crystal, space group, case, method, remark, "change in the relaxed work of separation per Te atom (its segregation energy from the crystal to the new surface, negative if it embrittles) [eV]", relative change in the relaxed work of separation (from the pure crystal's) [%]
hexagonal Co, "P63/mmc, hexagonal", "decohesion at a (0001) layer of tellurium atoms substituting for cobalt, Te areal density 4.78 nm⁻², i.e. 1 per 4 in-plane primitive cells, uncharged cell, interlayer spacing 1.98 Å at the cut", DFT-PBEsol, this method missed its lab check, -2.59, -39.2
cubic Al, "Fm-3m, cubic", "decohesion at a (111) layer of tellurium atoms substituting for aluminum, Te areal density 3.63 nm⁻², i.e. 1 per 4 in-plane primitive cells, uncharged cell, interlayer spacing 2.30 Å at the cut", PBEsol on rescaled r2SCAN geometries, the same calculation in r2SCAN missed its lab check; the guests' form in the crystal is probably only metastable, -1.90, -55.6